DFT results

r²SCAN gives TiMoInC (space group P63mc) a calculated density of 7.674 g cm⁻³, an average nearest-neighbor distance ⟨d_NN⟩ of 2.324 Å, an a-axis lattice constant of 3.104 Å, a lattice parameter c of 14.04 Å and an average distance from the Mo site to its 3 nearest neighbors of 2.128 Å.